DFT results

With AM05, we obtain for Ag₃As₂Ca₃P [#190] (remark: doubtful: it includes the strain energy of another functional's geometry) an energy relative to the P-62m ordering of -2.686 meV/atom.